rhombohedral LaYAl2O6 (space group R32), neutral Y vacancy (VY), periodic cell with 40 atoms by DFT-PBEsol => mean outward relaxation of the nearest neighbours around the defect 0.239 Å, largest displacement of a host atom 0.239 Å